DFT results

Ba2CaAsO6 (Fm-3m) | r2SCAN meta-GGA | unscreened plasma energy of free electrons: 1.61 eV | lowest plasmon: 1.14 eV | width of clear window above plasmon: 0.00 eV | sunlight absorbed by an opaque piece: 87 % | daylight through a 10 nm film: 96 % | mean interband ε2 from 800 to 2500 nm: 2.7